Calculated properties

HSE run on Sc3NiCu2 in Cmmm, under 8 GPa pressure finished: computed band gap = 0.0 eV
r²SCAN run on Cu2ZnGeTe4 in I-42m, -0.75% uniaxial strain along [100] finished: energy relative to the unstrained cell = 0.219 meV/atom, uniaxial stress, positive in tension = -0.346 GPa
GGA-PBEsol run on TiTaNbRh in F-43m, with the lattice vectors of TiTaMoRh finished: resistivity at 300 K = 20 μΩ cm
WC run on PdPtAgGa in I4/mmm finished: computed band gap = 0.0 eV